crystal & space group & case & method & result \\
\hline
BiCo2O6 (bismuth cobalt oxide) & No. 162 & - & r2SCAN+DMFT at 600 K & resistivity change with the assumed scattering rate scaled by 0.1 63 % \\
Mo3MnB4 (molybdenum manganese boride) & No. 6 & - & r2SCAN+DMFT at 600 K with a fixed double counting & resistivity change with the assumed scattering rate scaled by 0.1 26 %; paramagnetic PF (DMFT, 600 K) 0.0 μW/(cm K²); paramagnetic DMFT electronic thermal conductivity at 600 K 21.1 W m⁻¹ K⁻¹ \\
Fe-Co compound Fe9Co7 & No. 221 & j: 0.6, double counting: fixed, bands: r2scan, kelvin: 600 & r2SCAN+DMFT at 600 K with J = 0.6 eV and a fixed double counting & resistivity change with the assumed scattering rate scaled by 0.1 21 %; paramagnetic PF (DMFT, 600 K) 0.2 μW/(cm K²); paramagnetic DMFT electronic thermal conductivity at 600 K 29.6 W m⁻¹ K⁻¹ \\
Mn-Co-Ga compound MnCo4Ga5 & No. 123 & j: 0.2, double counting: fixed, bands: r2scan, kelvin: 600 & r2SCAN+DMFT at 600 K with J = 0.2 eV and a fixed double counting & resistivity change with the assumed scattering rate scaled by 0.1 70 % \\
Co-Pd compound CoPd5 & No. 65 & - & r2SCAN+DMFT at 600 K with a fixed double counting & resistivity change with the assumed scattering rate scaled by 0.1 44 %; paramagnetic PF (DMFT, 600 K) 1.8 μW/(cm K²); paramagnetic DMFT electronic thermal conductivity at 600 K 39.0 W m⁻¹ K⁻¹ \\
FeGaGe (iron gallium germanide) & No. 70 & - & r2SCAN+DMFT at 600 K with a fixed double counting & resistivity change with the assumed scattering rate scaled by 0.1 24 %; paramagnetic DMFT electronic thermal conductivity at 600 K 14.5 W m⁻¹ K⁻¹ \\
Mn-Fe-Ga compound Mn3Fe3Ga2 & No. 47 & - & r2SCAN+DMFT at 600 K with a fixed double counting & resistivity change with the assumed scattering rate scaled by 0.1 3 %; paramagnetic PF (DMFT, 600 K) 0.0 μW/(cm K²); κe (DMFT, 600 K) 10.1 W m⁻¹ K⁻¹ \\
MnNiSi2 & P21 & - & r2SCAN+DMFT at 600 K with a fixed double counting & resistivity change with the assumed scattering rate scaled by 0.1 39 %; paramagnetic DMFT electronic thermal conductivity at 600 K 4.6 W m⁻¹ K⁻¹ \\